Simulation summary

| crystal | space group | system | theory | remark | result |
|---|---|---|---|---|---|
| rhenium | P63/mmc | vacancy-mediated migration of Ga, on Re's site, paired with a vacancy of Re | r2SCAN | not checked against measurements | migration barrier (in all three dimensions) 1.80 eV; top of the highest hop in which the guest moves (above the lowest guest-vacancy pair) 1.09 eV; solute-vacancy binding energy (positive if they attract) 0.27 eV |
| polar orthorhombic (Pca21) HfO2 with Sc on 12.5% of the cation sites and compensating vacancies on 3.12% of the O sites | - | clamped to the polar phase's (001) plane at -2% biaxial strain, in its own lowest orientation, one quasi-random Hf28Sc4O62 cell | r2SCAN | not checked against measurements | energy relative to the polar Pca21 film -24.2 meV per formula unit |
| amorphous InGaZnO_x (In/Ga/Zn molar ratio 2/3/1) | - | In atom (with a share of the trapped electrons; neighbours O at 2.11, 2.18 and 2.21 Å; nearest metal Ga at 2.63 Å; 3.56 Å from the defect) at interstitial H (charge -1; as a hydroxyl; nearest metals Zn at 2.3 Å, Zn at 2.4 Å, Ga at 2.5 Å, Ga at 2.6 Å and Zn at 2.7 Å) | HSE06 on r²SCAN geometries | such values missed their lab check, which had only other elements; a learned potential made the glass; metals trap two of the electrons, and in HSE06 such forms are almost never as stable as charge +1 | quadrupole coupling C_Q of ¹¹⁵In -355 MHz; field-gradient asymmetry η 0.45 |
| amorphous In-Zn-O with In:Zn = 1:1 | - | O atom (neighbours Zn at 1.87 Å (which has 3 O), Zn at 1.94 Å (4 O), Zn at 2.03 Å (4 O), Zn at 2.14 Å (4 O); 2.28 Å from the defect) at an O vacancy (charge +2; the missing O was bonded to 1 In and 2 Zn; nearest metals Zn at 2.1 Å, Zn at 2.1 Å, In at 2.5 Å, In at 3.4 Å and Zn at 3.5 Å) | HSE06 on r²SCAN geometries | such values missed their lab check; a learned potential made the glass | quadrupole coupling C_Q of ¹⁷O 4.61 MHz; field-gradient asymmetry η 0.58 |
| WCl5 adsorption complex on clean Ta(110) | - | coverage 0.81 per nm², intact | r²SCAN+rVV10 | at best metastable, as a reacted form is lower in r2SCAN+rVV10 | deformation energy of the surface 0.41 eV; deformation energy of the adsorbate 3.26 eV; interaction energy of the deformed adsorbate and surface -11.61 eV; nonlocal dispersion term of the adsorption energy -0.95 eV; zero-point energy change on adsorption 0.01 eV; highest harmonic wavenumber of the adsorbate 332 cm-1 |
| amorphous Ga-Zn-O with Ga:Zn = 1:5 | - | Zn atom (with a share of the trapped electrons; neighbours O at 2.02, 2.03 and 2.11 Å; nearest metal Zn at 2.51 Å; 1.54 Å from the defect) at an O vacancy (charge 0; the missing O was bonded to 1 Ga and 3 Zn; nearest metals Zn at 1.5 Å, Zn at 1.6 Å, Zn at 1.6 Å, Ga at 2.6 Å and Zn at 3.2 Å) | LAK on r²SCAN geometries | such values missed their lab check; a learned potential made the glass | quadrupole coupling C_Q of ⁶⁷Zn -10.9 MHz; field-gradient asymmetry η 0.62 |
| ferroelectric orthorhombic hafnium oxide | - | N_O-Sc_Hf, charge +3, at a 3-fold site of O, C1 symmetry, local vibrational mode: the highest of 2 | r2SCAN | its lab check passed, but had no case like this | harmonic wavenumber 1117 cm-1; harmonic wavenumber (¹⁵N in place of ¹⁴N at the defect's N) 1094 cm-1 |
| aqueous-phase TS2 for Si-N bond dissociation of the silicon nitride cluster Si(NH2)F2-N(SiH3)2 by H3PO4 accompanied by H3O⁺ | - | 3 further explicit waters, etchant at 1 mol/L, its parts already together, associative path; at this point: Si-O forms | ωB97M-V/SMD//B3LYP-D4 | - | Si-N Wiberg bond order (bond to the leaving group) 0.72; intrinsic atomic orbital charge on the central Si 1.91 e; intrinsic atomic orbital charge on the leaving N -1.34 e; Si-O Wiberg bond order (forming bond) 0.07 |
| cassiterite (tin dioxide) | - | Mo_Sn defect, charge +1, spin 1/2, about D2h symmetry, nucleus: O with 1 Mo at 1.99 Å and 2 Sn at 2.10 to 2.11 Å, 1.99 Å from the atom with the most spin, mean of 4 alike | DD-PBE0 on HSE06 geometries | - | isotropic ¹⁷O hyperfine coupling a 3.12 MHz; axial ¹⁷O hyperfine coupling b (A∥ = a + 2b) -3.48 MHz; quadrupole coupling eQVzz/h of ¹⁷O 3.75 MHz; net spin on the atom (in its Voronoi cell) 0.024 electrons |
| amorphous SiO_x network with stoichiometry x = 1.75 (represented by Si40O70) | - | one N2 molecule, at one cell's bottleneck, in a ring of 7 Si and 7 O atoms, centred 1.9 Å from the nearest atom of the undisturbed glass, closest contact N to O 2.51 Å | rev-vdW-DF2 on r²SCAN+rVV10 geometries | not checked against measurements; the glass is a bond-switching model | barrier to permeation (highest point of the easiest path through the glass, relative to the free gas) 1.35 eV; barrier to diffusion (highest point of the easiest path through the glass, relative to the lowest site) 1.57 eV |
| rhombohedral perovskite lanthanum aluminate | - | vanadium incorporated on the Al sublattice, in its lowest form at each charge | DD-r²SCAN | rough, as the host's stress is far from linear; not checked against measurements | relaxation volume (charge 0) 6.6 Å³ |
| Si(100)-(2×1) with every dimer capped by one OH and one H, the OH groups aligned on one side of the row | - | F atom (bonded to Ta; F-Ta 1.85 Å) of intact adsorbed TaF5, coverage 0.85 per nm² | PBEsol ΔSCF on r²SCAN+rVV10 geometries | its lab check passed, but had no case like this; the surface is metastable, as it has a lower form; less sure, as electrons probably drifted into a level that the hole pulls down | core-level F 1s binding energy (from the vacuum level of the adsorbate-free surface, calibrated to one measured line) 690.75 eV |
| silicon carbide | P63mc | interstitial Ni at the C core of the basal 90° Shockley partial, 4H polytype, Burgers vector 1/3⟨1-100⟩, line along ⟨11-20⟩, glide plane (0001), core structure: glide set, with the single-period reconstruction, one defect per 12.3 Å of line | r2SCAN | this method missed its lab check in Si; the clean core has a lower form, which was corrected for | binding energy to the dislocation (positive if they attract, Fermi level 0.51 eV above the valence band) 2.27 eV; binding energy to the dislocation (positive if they attract, Fermi level 2.07 eV above the valence band) 2.27 eV |
| reactant complex of the gas-phase abstraction ScCp2Cl + CH3 → ScCp2 + CH3Cl | - | doublet | PW6B95-D3(BJ)//ωB97X-D3(BJ) | not checked against measurements | enthalpy at 298 K relative to the separated reactants -23.3 kJ/mol |
| cubic boron arsenide | - | Li_B defect | DD-RSH-CAM | - | distance from the Li atom to its nearest neighbour, B (charge +1) 2.18 Å; displacement of the Li atom from the lattice site (charge +1) 1.82 Å; distance from the Li atom to its nearest neighbour, B (charge 0) 2.19 Å; displacement of the Li atom from the lattice site (charge 0) 1.78 Å; distance from the Li atom to its nearest neighbour, As (charge -1) 2.16 Å; displacement of the Li atom from the lattice site (charge -1) 0.04 Å |
| reaction Rh(EtCp)(cod)* → Rh(cyclo[C(CHCH3)CHCHCHCH])(cod)* + H* on Rh(111) precovered with 5.7 NH per nm² | - | 1.57 nm² cell, cod: 1,5-cyclooctadiene | harmonic transition-state theory on RPBE//rev-vdW-DF2 | may be too fast, as any rise to the separated fragments isn't counted; the reactant is unbound in this method, so this means little | log10 of the forward rate constant in s⁻¹ (200 °C) -8.5; log10 of the forward rate constant in s⁻¹ (300 °C) -4.7; log10 of the forward rate constant in s⁻¹ (400 °C) -2.0 |